RPBE on rescaled r2SCAN geometries predicts that the substitutional-interstitial Mo-O pair (Mo on the Al site) in aluminium (Al) (Fm$\bar{3}$m) (separated by 4.31 Å, 1 host atom adjacent to both, 4 Al around O, 108-site supercell) (remark: not checked against measurements; may not be converged with the k-mesh) has a binding energy (positive if they attract) of 0.042 eV.